crystal  symmetry  system  functional  result  experiment
SnGe2SSe2  P3m1  (11-20) surface, 7.9 Å film  HSE03  computed band-gap energy 1.1 eV  -
w-BN  -  (11-20) face, 3.8 Å thick layer  DFT (PBEsol)  ionization energy 6.2 eV  -
ScTaMnCo  P4mm, no. 99  (110) face, 8.6 Å thick layer  SevenNet-0 (machine-learned potential)  γ_surf 1.7 J m-2  -
TiSnSe4  P-3m1, no. 164  vanadium at the Ti position, (0001)-oriented, in-plane biaxial strain of +1%, 1 of 4 sites doped  PBE+D3(BJ)  electronic DOS in a window of about ±0.4 eV centered on the Fermi energy 0.354 states/eV per atom; spin polarisation near the Fermi level 38.02 %; total spin magnetic moment of the cell 1.359 Bohr magnetons; maximum site-projected spin moment 1.389 Bohr magnetons  -
Sc2InGaO6  R3  neutral Sc interstitial, 40-atom cell  mBJ  computed largest energy gap near the Fermi level 3.408 eV; computed energy separation between the highest filled and lowest empty states 0.000 eV  -
wurtzite AlN  P63mc  (10-10) surface, 16.2 Å film  PBE+D3  conduction band minimum below the vacuum level 2.8 eV  AlN (P63mc): electron affinity = 1.9 eV
CaSb2  P2_1/m, no. 11  (010) face, 6.4 Å thick layer  PET-OMat-S (machine-learned potential)  γ_surf 0.6 J m-2  -
ZrNbCN  R3m  S substituting for N, 14.3% S  DFT (r2SCAN)  lattice parameter along the a axis 3.243 angstrom; unit-cell parameter c 16.01 angstrom; mean dopant-site bond length (CN = 6) 2.486 angstrom; ΔV_atom/V_atom 3.481 %  -